Calculated properties

HSE06@PBE run on cubic Rb2AgLaCl6 (#225), under biaxial strain of +1.5% in the (110) plane finished: theoretical min. direct gap = 5.504 eV